With PBEsol, we obtain for FeCu₄S₄ [I4̄2m, No. 121] ([001] axis strained uniaxially by +1%) an electronic DOS in a window of about ±0.2 eV centered on the Fermi energy of 0.344 states/eV per atom, a near-E_F spin polarization of 87.48 %, a max. atomic spin moment m_s of 2.903 μB, a strain energy per atom of 0.372 meV/atom and a uniaxial stress (tension positive) of 0.696 GPa.

With PBEsol, we obtain for SiGe [P6̄m2, No. 187] ((0001) in-plane biaxial strain of -0.5%) a strain energy per atom of 0.690 meV/atom and a half-trace of the in-plane stress tensor (compression negative) of -1.034 GPa.

Calculations on SrCaO₂ [P4/mmm, No. 123] (lattice fixed to that of CaCdO₂) with HSE06 (remark: without LO-TO splitting) yield a highest Γ-point phonon frequency of 467 1/cm.

Calculations on SrN6 [Fddd] (at 7.5 GPa) with AM05 yield a computed energy gap of 3.40 eV.

Calculations on YNiSb [P63/mmc] (on the lattice of YNiAs) with PBEsol yield a net spin moment of 0.00 μB per atom.

Calculations on BaAg₂SnS₄ [I222, No. 23] with optB88-vdW (remark: without LO-TO splitting) yield a highest Γ-point phonon frequency of 319 1/cm.

Calculations on Ca₄PCl₅ [C2/m, No. 12] with PET-OMat-S (machine-learned potential) yield a cell volume per atom of 28.3 Å3/atom.

With rSCAN, we obtain for SrZrPd₂ [P4/mmm, No. 123] (under biaxial strain of -1.5% in the (001) plane, other dimensions fixed) an electronic DOS in a window of about ±0.2 eV centered on the Fermi energy of 0.625 states/eV per atom.

With r2SCAN, we obtain for BeZnSe₂ [P4̄m2, No. 115] ([001] axis strained uniaxially by +1%) a strain energy per atom of 0.440 meV/atom and a uniaxial stress (tension positive) of 0.754 GPa.

With HSE12s+SOC, we obtain for CuLi [Pm3̄m, No. 221] a computed energy gap of 0.00 eV.

Calculations on KGeSb [P3m1, No. 156] with r2SCAN yield a frequency of the lowest Γ-point optical mode (negative values denote imaginary frequencies) of 88.36 1/cm, an orientation-averaged phonon thermal conductivity at 300 K of 3.115 W/m·K, a lattice thermal conductivity κ_⊥ (normal to c) at 300 K of 3.495 W/m·K, a lattice thermal conductivity κ_L along c at 300 K of 2.355 W/m·K and a lattice thermal conductivity (κ_xx + κ_yy + κ_zz)/3 at 300 K with one isotope per element of 3.164 W/m·K.

With PET-OMat-S (machine-learned potential), we obtain for stannite-type Cu₂MnGeSe₄ a c44 of 30.03 GPa, a ν_VRH of 0.329, a longitudinal wave speed c_L in a polycrystal of 4.107 km/s, a polycrystalline transverse sound velocity of 2.071 km/s and a Debye temperature from elastic constants of 243.8 K.

Calculations on BaSrMgB2S6 [Cm] (-1% biaxial strain in the (100) plane) with r2SCAN+D3(BJ)-ATM yield a ⟨ε_∞⟩ of 4.713 and a directionally averaged long-wavelength refractive index of 2.171.

Calculations on NaAlSe₂ [C2/c, No. 15] with PBEsol yield a cell volume per atom of 24.1 Å3/atom.

With optB88-vdW, we obtain for Ge4I3Br5 [Cm] (remark: doubtful: it includes the strain energy of another functional's geometry) a formation energy of -0.76 eV atom⁻¹.

Calculations on CaIn₂Sn₂ [P3̄m1, No. 164] (lattice fixed to that of CaIn₂Ge₂) with PBEsol yield a (ρλ)_c of 59.17 10⁻¹⁶ Ω m².